CuRh2Zn (space group I-4m2), on the lattice of IrRh2Zn / r²SCAN (remark: doubtful) / free-carrier plasma energy averaged over all directions: 3.527 eV / Drude ħω_p (ab-plane component): 3.803 eV